Calculations on a Ga dangling bond (backed by three N) near the interface of SiO2 on the polar faces of GaN (0.7 Å into the GaN from interface 1, the Ga face, (0001), of GaN against SiO2, total charge 0, reaction: Ga• + HCl → Ga-Cl + H) with r2SCAN+rVV10 (remark: one path at one site in one model; the released atom ends up bonded, not free; an end point may not be fully relaxed; the path dips below its start; not checked against measurements) yield an EIS − E(DB⁰) − E(HCl, gas) of 0.14 eV.
Calculations on a threefold-coordinated In atom (two As neighbors, one O neighbor, one dangling bond) near the HfO2/In-terminated InAs(001) interface (0.3 Å into the InAs from interface 1, the upper cation-terminated (001) face of InAs against HfO2, total charge 0, reaction: In• + HCl → In-Cl + H) with HSE06 (remark: one path at one site in one model; the released atom ends up bonded, not free; an end point may not be fully relaxed; not checked against measurements) yield an EIS − E(DB⁰) − E(HCl, gas) of 1.06 eV and a relative energy of the transition state (zero: separated neutral dangling bond and HCl gas molecule) of 1.15 eV.